Au (gold) [R$\bar{3}$m], (0001) surface plane, 21.4-Å-thick slab | PET-MAD-S 1.6 (machine-learned potential) | surface energy γ: 0.76 J m-2; vs lab value: Au (Fm-3m): mean surface energy 1.39 J/m² (at melting point)
Ni8Sb [I4/mmm], (110) surface, 10.6 Å film | PET-OMat-S (machine-learned potential) | surface energy γ: 2.44 J m-2
Na$_{2}$HOBr [#11], (010)-oriented surface, 3.7 Å thick layer | HSE | surface energy γ: 0.23 J m-2
Fe$_4$Zn$_3$ [I4/mmm], (101) surface plane, 8.6-Å-thick slab | WC (remark: doubtful: it includes the strain energy of another functional's geometry) | surface energy γ: 2.54 J m-2
La6NiSn2 [Fm-3m], (111) surface, 11.7 Å film | PET-OMat-S (machine-learned potential) | surface energy γ: 0.48 J m-2
Co$_4$Ga$_3$Zn [R$\bar{3}$m], (11$\bar{2}$0) surface plane, 8.0-Å-thick slab | GGA-PBEsol | surface energy γ: 2.02 J m-2
ScPd4Au3 [I4/mmm], (100) surface, 8.2 Å film | SevenNet-0 (machine-learned potential) | surface energy γ: 1.24 J m-2
Ca$_2$N$_3$P [Cmce], (001) surface plane, 5.6-Å-thick slab | r²SCAN+D3(BJ) | surface energy γ: 1.53 J m-2
Ga$_3$Ni$_2$RhZr$_3$ [P$\bar{6}$2m], (10$\bar{1}$0) surface plane, 6.0-Å-thick slab | MACE-MPA-0 (machine-learned potential) | surface energy γ: 1.95 J m-2
OsSi$_2$ (osmium disilicide) [Cmce], (110) surface plane, 9.5-Å-thick slab | r²SCAN | surface energy γ: 1.68 J m-2
CaAlSi [I41md], (100) surface, 12.6 Å film | GGA-PBEsol | surface energy γ: 1.01 J m-2
Al$_3$AsGa$_2$Sb$_4$ [Cm], (010) surface plane, 4.3-Å-thick slab | DFT-LDA (remark: doubtful: it includes the strain energy of another functional's geometry) | surface energy γ: 0.59 J m-2
Ag$_4$Cu [Pmmm], (110) surface plane, 4.5-Å-thick slab | SevenNet-l3i5 (machine-learned potential) | surface energy γ: 0.76 J m-2
Ag$_2$Al$_2$Cu$_3$ [C2/m], (001) surface plane, 20.8-Å-thick slab | MACE-MPA-0 (machine-learned potential) | surface energy γ: 0.93 J m-2
Al$_4$AuSc$_5$ [P4/mmm], (110) surface plane, 7.1-Å-thick slab | PET-OMAD-S (machine-learned potential) | surface energy γ: 1.39 J m-2
Cd$_2$Se$_3$Zn [P3m1], (11$\bar{2}$0) surface plane, 10.5-Å-thick slab | Stillinger-Weber (force field) | surface energy γ: 0.80 J m-2
Cu2In2Sb [C2/m], (100) surface, 4.3 Å film | MACE-MPA-0 (machine-learned potential) | surface energy γ: 0.47 J m-2
Cu$_2$Se$_3$Si [Imm2], (010) surface plane, 11.5-Å-thick slab | HSE (remark: doubtful: it includes the strain energy of another functional's geometry) | surface energy γ: 0.20 J m-2
TiRu2Ni3Al4 [P4mm], (110) surface, 8.4 Å film | HSE (remark: doubtful: it includes the strain energy of another functional's geometry) | surface energy γ: 2.07 J m-2
IrO$_6$Sc$_2$ [P4$_2$/mnm], (001) surface plane, 14.0-Å-thick slab | r²SCAN | surface energy γ: 1.62 J m-2
AlCoLa [Pbcm], (100) surface plane, 11.1-Å-thick slab | PET-OMat-S (machine-learned potential) | surface energy γ: 0.50 J m-2
Z-phase CrNNb, (101) surface plane, 8.3-Å-thick slab | HSE (remark: doubtful: it includes the strain energy of another functional's geometry) | surface energy γ: 3.81 J m-2
MoNb$_8$V$_2$ [C2/m], (100) surface plane, 22.6-Å-thick slab | HSEsol (remark: doubtful: it includes the strain energy of another functional's geometry) | surface energy γ: 2.87 J m-2
AsFe$_3$ [P6$_3$/mmc], (0001) surface plane, 8.4-Å-thick slab | HSE03 (remark: doubtful: it includes the strain energy of another functional's geometry) | surface energy γ: 1.14 J m-2